Calculated properties

tetragonal AgCu3Pt in I4mm, neutral Ag_Pt, 25-atom host supercell by HISS (remark: doubtful) → density of states N(E) averaged over approximately E_F ± 0.4 eV 0.262 states/eV per atom
monoclinic Br4KNaTl2 in P2/m, Cd_Tl (site 1 of 2), 1/8 substitution by BLYP (remark: doubtful: it includes the strain energy of another functional's geometry) → ΔE_sub 1.53 eV
Sc5Ag4Zn in P4/mmm, (110) surface, 7.2 Å film by r2SCAN+D3(BJ) (remark: doubtful: it includes the strain energy of another functional's geometry) → γ_surf 1.56 J m⁻²
NbCoGe in Pnma, (010) surface, 7.4 Å film by PET-OMat-S (machine-learned potential) → γ_surf 2.29 J m⁻²
tetragonal AgMgSe4Zn2 in I-42m, neutral Ag_Mg, 32-atom supercell, referenced to the pure elements by GGA-PBEsol → defect formation energy 2.43 eV
Cd2SnS2Se in P3m1, neutral Sn vacancy, 24-atom cell, from the pure elements by rev-vdW-DF2 (remark: doubtful) → defect formation energy 1.46 eV
orthorhombic Pb4S2SeSn2Te3 in Amm2 by r²SCAN (remark: doubtful: the cell and its end members may not have kept one structure) → alloy formation enthalpy from the I4/mmm parent compounds Pb2SnSSe2 and Pb2SnSTe2 5.484 meV atom⁻¹
orthorhombic Fe5MnPdPt in Amm2, Au_Pd, 1/4 substitution by r²SCAN → ΔE_sub 0.48 eV
tetragonal BCuHg2S4 in I-4, (100) slab, 13.6 Å thick by SCAN+rVV10 → CBM depth below vacuum 5.32 eV
tetragonal Mn3Ni in I4/mmm, (100) slab, 8.7 Å thick by DFT-LDA (remark: doubtful) → net magnetic moment μ 0.50 μB/atom
hexagonal BiInO2 in P63/mmc, (10-10) slab, 8.7 Å thick by GGA-PBEsol (remark: doubtful) → E_vac − E_F 4.29 eV
PtCuAl4 in C2/m by r²SCAN → unit-cell parameter a 7.100 angstrom, unit cell dimension b 4.099 angstrom, unit cell dimension c 13.78 angstrom
cubic I6Rb2Ru in Fm-3m by r2SCAN+rVV10 (remark: doubtful: it includes the strain energy of another functional's geometry) → ΔH_f -1.09 eV per atom
cotunnite-type CaF2 by HSE → computed maximum gap around the Fermi energy 9.848 eV, computed gap between the highest occupied and lowest unoccupied levels 9.848 eV [experiment: CaF2 (Fm-3m): band gap = 12.0 eV (approximate value)]
monoclinic Al2La8S3Sb2Se in C2/m by GGA-PBEsol → V/N 28.7 A^3/atom
tetragonal Li2Se4SnSr in I-42m, (100) slab, 10.5 Å thick by TASK → CBM depth below vacuum 3.78 eV
ScTi3Fe8 in R3m, Al substituting for Fe (site 1 of 4), 1 in 24 by GGA-PBEsol (remark: doubtful) → density of states N(E) averaged over approximately E_F ± 0.4 eV 1.036 states/eV per atom, spin polarisation of the electronic states near the Fermi level -6.80 %, cell spin magnetic moment 27.81 μB, largest atomic spin magnetic moment 1.726 μB
tetragonal Al4CuMo in I4/mmm, neutral V_Mo, 24-atom supercell, referenced to the pure elements by AM05 (remark: doubtful: it includes the strain energy of another functional's geometry) → defect formation energy 3.59 eV
trigonal AgCl6K2V in P-3m1, (10-10) slab, 17.8 Å thick by GGA-PBEsol → density of states N(E) averaged over approximately E_F ± 0.2 eV 0.733 states/eV per atom, spin polarisation of the electronic states near the Fermi level 100 %, largest atomic spin magnetic moment 1.795 μB
monoclinic HfN4Y2Zr in P2/m, neutral Zr_Hf, 32-atom supercell, referenced to the pure elements by SevenNet-l3i5 (machine-learned potential) → defect formation energy 0.21 eV
scheelite-type ScVO4 in I41/a, Al substituting for V, 1 in 8 by r²SCAN → cell spin magnetic moment 2 μB, largest atomic spin magnetic moment 0.328 μB
hexagonal N6TiZr5 in P-6 by HSE → density of states N(E) averaged over approximately E_F ± 0.4 eV 0.397 states/eV per atom
tetragonal Al5CoPd4 in P4/mmm, (101) slab, 11.6 Å thick by GGA-PBEsol → γ_surf 2.06 J m⁻²
hexagonal ErH3O3 in P63/m, (0001) slab, 5.2 Å thick by r²SCAN (remark: not the ground state) → largest atomic spin magnetic moment 2.961 μB